YZn3 in Pnma, (100) facet, terminated by half a plane of Zn over Zn and Zn and, on the other side, terminated by half a plane of Zn over YZn by r2SCAN → surface energy averaged over both terminations 1.36 J m-2, mean surface stress (f_xx + f_yy)/2 (tension positive) 0.5 N/m
Zn2GeAs3 in Cc, (001) facet, terminated by half a plane of As over Zn2Ge by r2SCAN → surface energy averaged over both terminations 0.73 J m-2, mean surface stress (f_xx + f_yy)/2 (tension positive) 0.0 N/m
BaSrZn in I4mm, (103) facet, terminated by Sr over Zn and, on the other side, terminated by Ba over Zn by r2SCAN → surface energy averaged over both terminations 0.47 J m-2, mean surface stress (f_xx + f_yy)/2 (tension positive) 0.1 N/m
ScMg2Rh in I4/mmm, (001) facet, terminated by Mg over Sc and, on the other side, terminated by 2 Mg over Mg by r2SCAN → surface energy averaged over both terminations 0.80 J m-2, mean surface stress (f_xx + f_yy)/2 (tension positive) 0.9 N/m